First-principles data

NaKO (space group P4/nmm, #129), for T = 300 K
functional: DFT (r2SCAN)
lattice thermal conductivity within one 100 nm grain (a): 2.3 W/(m K)
lattice thermal conductivity within one 100 nm grain (b): 2.3 W/(m K)
lattice thermal conductivity within one 100 nm grain (c): 1.3 W/(m K)